When Pt [I4/mmm] is calculated with SCAN, the theoretical VBM–CBM gap is 0.00 eV. In experiments on Pt (Fm-3m), the band gap is 0 eV (a metal, no gap). We ran optB88-vdW on K4Ag2AsP [C2/m] (2 + 2 superlattice) (remark: doubtful: it includes the strain energy of another functional's geometry) and found that its formation energy from the elements is -0.46 eV atom⁻¹. We ran PET-OMAD-S (machine-learned potential) on TaNbSi2C4 [P3m1] (1 + 1 superlattice) and found that its atomic volume is 12.2 A^3/atom. When In6AsPSb4 [P3m1] (1/1 SL) is calculated with PET-OMAD-S (machine-learned potential), the atomic volume is 31.9 A^3/atom. When WS2 [P63/mmc] is calculated with PET-OMat-S+D3(BJ) (machine-learned potential), the elastic tensor component C44 is 13.30 GPa and the ν (Hill average) is 0.233. When TiRuRhCo [Pmmm] is calculated with DFT-PBE, the formation energy from the elements is -0.34 eV atom⁻¹. We ran WC on AlGaNAs [P3m1] and found that its atomic volume is 16.4 A^3/atom. We ran DFT (LDA) on a sheet of ScBiSe2Te (two layers, parallel, Te over a deeper Se) (remark: doubtful: the gap is so narrow that the bands may be crossed or inverted) and found that its theoretical Eg (direct) is 0.124 eV.